Crystal & Space group & Case & Functional & Remark & γ_surf [J/m²] \\
\hline
scandium indium nitride (ScIn2N3) & #164 & (10-10) surface plane, slab thickness = 8.5 Å & SCAN+rVV10 & doubtful: it includes the strain energy of another functional's geometry & 2.9 \\
Co-Pt-Ni compound Co4PtNi2 & #160 & (11-20) surface plane, slab thickness = 5.1 Å & DFT-r2SCAN & - & 2.2 \\